{"formula": "WMo3Se2S6", "sg": "P3m1", "xc": "r2SCAN+rVV10", "volume per atom [Å³ per atom]": 19}
{"formula": "Na2Sc2TeS6", "sg": "C2/m", "xc": "DFT (r2SCAN)", "volume per atom [Å³ per atom]": 23}
{"formula": "La6CoRu", "sg": "R-3", "xc": "DFT (r2SCAN)", "volume per atom [Å³ per atom]": 34}
{"formula": "orthorhombic Ce2Ru2Sn", "sg": "Cmmm, No. 65", "xc": "DFT (r2SCAN)", "volume per atom [Å³ per atom]": 22}
{"formula": "tetragonal ordered Zr1.5Ti0.5Zn", "sg": "P4/mmm, No. 123", "xc": "DFT (r2SCAN)", "volume per atom [Å³ per atom]": 19}
{"formula": "FeCoP6", "sg": "C2/m", "xc": "DFT (r2SCAN)", "volume per atom [Å³ per atom]": 14}
{"formula": "cubic WNi4Ru", "sg": "F-43m, No. 216", "xc": "DFT (r2SCAN)", "volume per atom [Å³ per atom]": 12}
{"formula": "alpha-trisodium phosphate", "sg": "P-421c, No. 114", "xc": "DFT (r2SCAN)", "volume per atom [Å³ per atom]": 12}